Calculated properties

TbS$_2$ (terbium sulfide) (space group P2$_1$/c) / r²SCAN+rVV10 / ΔE$_f$: -2.06 eV per atom